First-principles data

Formula  Symmetry  System  Theory  Result
rhombohedral MgCdZn$_2$O$_4$  R3m  ε_[0001] = -2%, uniaxial  MACE-MPA-0 (machine-learned potential)  E(ε) − E(0) 2.642 meV/atom; axial stress under uniaxial loading (tensile positive) -3.116 GPa
tetragonal Ru$_3$Pt$_2$NiAl$_2$  P4/mmm  shear strain of +5.4% between the [001] and [110] directions  PET-MAD-S 1.6 (machine-learned potential)  E(ε) − E(0) 20.31 meV/atom; shearing stress (τ) 9.001 GPa
La4N2O3  C2/m  +1.6% biaxial strain in the (001) plane  SevenNet-l3i5 (machine-learned potential)  E(ε) − E(0) 4.040 meV/atom; ⟨σ$_∥$⟩ (tension positive) 2.037 GPa
monoclinic ordered Ga$_{0.4}$Al$_{0.6}$P  Cm  +1.5% axial strain along [100] at fixed cross-section  MACE-MPA-0+D3(BJ) (machine-learned potential)  E(ε) − E(0) 2.389 meV/atom; axial stress under uniaxial loading (tensile positive) 2.503 GPa
Cs2KGaF6  Fm-3m  +1% uniaxial strain along [001]  PBEsol  E(ε) − E(0) 0.183 meV/atom; axial stress under uniaxial loading (tensile positive) 0.607 GPa
monoclinic K$_4$NiPdS$_4$  C2/m  (001)-plane biaxial strain: -2.4%  PBEsol  E(ε) − E(0) 5.355 meV/atom; ⟨σ$_∥$⟩ (tension positive) -1.538 GPa
rhombohedral Pb$_4$Sn$_3$Se$_2$Te$_5$  R3m  (0001)-plane biaxial strain: -0.75%  PBEsol  E(ε) − E(0) 0.763 meV/atom; ⟨σ$_∥$⟩ (tension positive) -0.520 GPa
tetragonal Ca$_3$Ag$_2$Ga  P4/mmm  +2% biaxial (100) strain at constant perpendicular cell length  PET-MAD-S 1.6 (machine-learned potential)  E(ε) − E(0) 5.653 meV/atom; ⟨σ$_∥$⟩ (tension positive) 1.798 GPa
monoclinic diindium trioxide  C2/m  (001)-plane biaxial strain: -1.5%  PBEsol  E(ε) − E(0) 5.161 meV/atom; ⟨σ$_∥$⟩ (tension positive) -4.332 GPa
B19 VPt  -  ε_[100] = +1.2%, uniaxial  MEAM (force field)  E(ε) − E(0) 2.799 meV/atom; axial stress under uniaxial loading (tensile positive) 4.890 GPa
orthorhombic ditantalum pentoxide  Cmmm  shear strain of +5.4% between the [001] and [100] directions  r2SCAN  E(ε) − E(0) 8.481 meV/atom; shearing stress (τ) 3.655 GPa
orthorhombic HfNb$_2$Pd$_{15}$Si$_3$  Cmmm  ε_[010] = -0.8%, uniaxial  PET-OMAD-S (machine-learned potential)  E(ε) − E(0) 0.738 meV/atom; axial stress under uniaxial loading (tensile positive) -1.957 GPa
hexagonal Y$_8$Pd  P-62m  (0001)-plane biaxial strain: -1.6%  MACE-MPA-0 (machine-learned potential)  E(ε) − E(0) 3.973 meV/atom; ⟨σ$_∥$⟩ (tension positive) -1.330 GPa
tetragonal K$_2$LiAg$_3$V$_2$O$_8$  P-4  (001)-plane biaxial strain: -1%  r2SCAN  E(ε) − E(0) 0.415 meV/atom; ⟨σ$_∥$⟩ (tension positive) -0.468 GPa
hexagonal LaCo  P6$_3$/mmc  (0001)-plane biaxial strain: -1%  MACE-MPA-0 (machine-learned potential)  E(ε) − E(0) 1.573 meV/atom; ⟨σ$_∥$⟩ (tension positive) -1.102 GPa
VMo2S4  C2/m  -1.2% uniaxial strain along [001]  SevenNet-l3i5 (machine-learned potential)  E(ε) − E(0) 0.968 meV/atom; axial stress under uniaxial loading (tensile positive) -1.579 GPa
rhombohedral cadmium monosulfide  R3m  ε_[1-100] = +1.5%, uniaxial  PET-OMat-S+D3(BJ) (machine-learned potential)  E(ε) − E(0) 0.827 meV/atom; axial stress under uniaxial loading (tensile positive) 0.710 GPa
tetragonal ScZrBi  I4/mmm  (110)-plane biaxial strain: -3%  MACE-MPA-0 (machine-learned potential)  E(ε) − E(0) 24.90 meV/atom; ⟨σ$_∥$⟩ (tension positive) -5.878 GPa
orthorhombic Au$_7$Cu$_2$In$_2$  Immm  (001)-plane biaxial strain: +3%  PET-OMAD-S (machine-learned potential)  E(ε) − E(0) 11.14 meV/atom; ⟨σ$_∥$⟩ (tension positive) 3.271 GPa
minium (trilead tetraoxide)  -  (100)-plane biaxial strain: +2%  PBEsol  E(ε) − E(0) 1.714 meV/atom; ⟨σ$_∥$⟩ (tension positive) 0.779 GPa
TiFe6Ge4Si2  P6/mmm  +1.5% uniaxial strain along [1-100]  PET-OMat-S (machine-learned potential)  E(ε) − E(0) 1.462 meV/atom; axial stress under uniaxial loading (tensile positive) 2.459 GPa
Co2AgNi5  P2  +1.5% biaxial strain in the (001) plane, other dimensions held  EAM (force field)  E(ε) − E(0) 5.227 meV/atom; ⟨σ$_∥$⟩ (tension positive) 4.438 GPa
La2CoNiCu2Si4  P4mm  +1.5% biaxial strain in the (110) plane  PBEsol  E(ε) − E(0) 4.362 meV/atom; ⟨σ$_∥$⟩ (tension positive) 2.932 GPa
monoclinic Sr$_2$UCu$_2$S$_5$  C2/m  ε_[001] = +2%, uniaxial  MACE-MPA-0 (machine-learned potential)  E(ε) − E(0) 1.645 meV/atom; axial stress under uniaxial loading (tensile positive) 1.164 GPa
CoAl3  P63/mmc  +2.25% uniaxial strain along [0001], other dimensions held  MEAM (force field)  E(ε) − E(0) 4.229 meV/atom; axial stress under uniaxial loading (tensile positive) 4.031 GPa
tetragonal Fr$_2$AsOF$_5$  I4mm  -2.4% axial strain along [110] at fixed cross-section  r²SCAN+D4  E(ε) − E(0) 1.066 meV/atom; axial stress under uniaxial loading (tensile positive) -0.670 GPa
TaNbO5  Pm  +2.4% biaxial strain in the (001) plane  PET-OMat-S (machine-learned potential)  E(ε) − E(0) 21.39 meV/atom; ⟨σ$_∥$⟩ (tension positive) 9.818 GPa
CdHg4SeTe4  Imm2  -3% biaxial strain in the (001) plane  MACE-MPA-0 (machine-learned potential)  E(ε) − E(0) 7.616 meV/atom; ⟨σ$_∥$⟩ (tension positive) -1.147 GPa
orthorhombic Ti$_3$Ni$_4$Ge$_2$Si$_2$  Immm  (001)-plane biaxial strain: -1%  SevenNet-0 (machine-learned potential)  E(ε) − E(0) 2.205 meV/atom; ⟨σ$_∥$⟩ (tension positive) -2.689 GPa
rhombohedral Cd$_3$Hg$_2$SSe$_4$  R3m  ε_[0001] = +2%, uniaxial  PET-MAD-S 1.6 (machine-learned potential)  E(ε) − E(0) 1.954 meV/atom; axial stress under uniaxial loading (tensile positive) 1.147 GPa
hexagonal BaGe$_3$O$_4$  P-62c  (10-10)-plane biaxial strain: +1.6%  PET-OMat-S (machine-learned potential)  E(ε) − E(0) 2.651 meV/atom; ⟨σ$_∥$⟩ (tension positive) 1.260 GPa
monoclinic SbS$_2$  C2/m  (001)-plane biaxial strain: +3%  SevenNet-l3i5+D3(BJ) (machine-learned potential)  E(ε) − E(0) 8.229 meV/atom; ⟨σ$_∥$⟩ (tension positive) 1.990 GPa